Calculated properties

At the DFT-HSE06 level, a (10$\bar{1}$0) surface slab of GaLaNi$_{2}$ (around 11 Å in thickness, indices relative to the ordered structure's axes, outermost La exchanged for Lu) shows an average DOS within approximately ±0.2 eV of the Fermi level of 0.546 states/eV per atom.
At the DFT-PBEsol level, C$_{5}$MoTi$_{4}$ (space group R$\bar{3}$m) shows a C$_{33}$ of 530.7 GPa, a C$_{44}$ of 213.2 GPa and a ν (Hill average) of 0.212.
At the DFT-HSE06 level, FeGa$_{5}$Ru$_{4}$(110) (space group P4/mmm) (8.4 Å thick) (remark: doubtful) shows a WF of 4.7 eV.
At the DFT-PBEsol level, As$_{2}$Ga$_{3}$InP$_{2}$(010) (space group Cm) (10.0 Å thick) shows a calculated energy gap of 0.8 eV.
At the PBEsol+SOC level, Fe$_{3}$Ga$_{2}$(10$\bar{1}$1) (space group R$\bar{3}$m) (6.7 Å thick) shows an average DOS within approximately ±0.2 eV of the Fermi level of 0.833 states/eV per atom, a maximum local spin moment of 2.699 μ_B and a maximum absolute m$_{orb}$ over all atomic sites of 0.074 μ_B.
According to DFT-PBEsol, CuSn2GaO4 (space group C2/m) has a formation enthalpy of -1.3 eV/atom.
According to HISS, AsFrK$_{2}$ (space group Fm$\bar{3}$m) has a calculated lowest direct bandgap of 1.387 eV.
According to MS-PBEl, a neutral In vacancy in Pt5InGe (space group P4/mmm) (28-atom cell) has an average DOS within approximately ±0.4 eV of the Fermi level of 0.669 states/eV per atom.
According to rMS-RPBEl, neutral Al on the Mn site (AlMn) in AlFe$_{2}$Mn (space group F$\bar{4}$3m) (supercell size: 32 atoms) (remark: doubtful) has an average DOS within approximately ±0.4 eV of the Fermi level of 0.652 states/eV per atom, a spin polarisation in the vicinity of the Fermi level of -7.36 %, a total magnetic moment per cell of 12.06 μ_B and a maximum local spin moment of 2.986 μ_B.
At the DFT-PBEsol level, GeN$_{2}$Sr$_{6}$(010) (space group C2/m) (10.5 Å thick) shows an average DOS within approximately ±0.2 eV of the Fermi level of 0.522 states/eV per atom.
According to DFT-r2SCAN, Ag$_{2}$Cl$_{5}$FSn (space group I4mm) (remark: doubtful: it relaxed to a cell whose proportions differ from the given one's by over 8%) has a formation enthalpy of -1.0 eV/atom.
At the DFT-PBEsol level, neutral Ni on the Pt site (NiPt) (site 1 of 2) in FeNi$_{12}$Pt$_{3}$ (space group I4/mmm) (vs. pure elements, 32 atoms/cell) shows a defect formation energy of 0.3 eV.
According to mBEEF, Pt substituting for Ca in CaGe2O5 (space group P-1) (1 in 4) (remark: doubtful: it includes the strain energy of another functional's geometry) has a substitutional energy of 9.2 eV.
At the DFT-PBEsol level, Hg$_{3}$S$_{3}$SeTe$_{2}$Zn$_{3}$ (space group Cm) shows a V/N of 26 Å³ per atom.
At the DFT (LDA) level, CrIrTiZn(110) (space group F$\bar{4}$3m) (10.7 Å thick) shows a WF of 4.9 eV.
According to DFT-HSE06, a (10$\bar{1}$1) surface slab of AgPt (~9 Å slab cut parallel to {20-21} of the hexagonal parent structure, with Au occupying the outermost Ag sites) has an average DOS within approximately ±0.2 eV of the Fermi level of 0.537 states/eV per atom.
At the LDA+SOC level, La$_{2}$MgY(100) (space group I$\bar{4}$m2) (12.3 Å thick) shows a WF of 3.1 eV.
According to HISS, a (101) surface slab of cadmium oxide (CdO) (approximately 10 Å thick, with Mg on the outermost Cd sites) has a calculated lowest direct bandgap of 2.974 eV.
According to r²SCAN+rVV10, lead(II) oxide (PbO) (space group Pnma) has a m$_{h}$* (harmonic average over directions) of 1.893 m_e.
At the r²SCAN+D3(BJ) level, the (010) surface of monoclinic Ca₂RhGeSn (space group #12) (thickness t = 4.4 Å) shows a WF of 3.3 eV.
At the DFT-PBEsol level, Hf$_{2}$NiTi (space group P4/mmm) shows a V/N of 17 Å³ per atom.
According to DFT-PBEsol, AlPt$_{2}$(100) (space group Pnma) (8.1 Å thick) has a WF of 4.8 eV.
According to r²SCAN+rVV10+SOC, neutral S on the Pd site (SPd) in PdSSn (space group Pca2$_{1}$) (vs. pure elements, 24 atoms/cell) has a defect formation energy of 1.1 eV.
According to AM05, a neutral Ni vacancy defect (VNi) (next to 8 Al, 2 Co and 4 Rh) in Al$_{7}$CoNi$_{3}$Rh$_{3}$ (space group P1) (vs. pure elements, 28 atoms/cell) (remark: doubtful: it includes the strain energy of another functional's geometry) has a defect formation energy of 1.2 eV.